Computed values

KNa9In2O8 (Pnma), (010) surface / r2SCAN / surface energy σ 0.69 J/m2
Fr2GeO3 (110) surface (C2/m) / r2SCAN / surface energy σ 0.23 J/m2
Na2PdSn (111) surface (F-43m) / r2SCAN / surface energy σ 0.32 J/m2
Ag3SnGe3SiP6 (311) surface (Fmm2) / r2SCAN+rVV10 (remark: may be polar) / surface energy σ 1.01 J/m2
HgTe3 (221) surface (Im-3m) / r2SCAN+rVV10 / surface energy σ 0.39 J/m2
GeSb2PTeI3 (11-20) surface (R3m) / r2SCAN+rVV10 / surface energy σ 0.35 J/m2
GaGeSiP (11-20) surface (R3m) / r2SCAN / surface energy σ 1.18 J/m2
Ag(C3H4N2)2(BF4) (P-1), (10-1) surface / r2SCAN+D4 (remark: perhaps lowered by a distortion) / surface energy σ 0.25 J/m2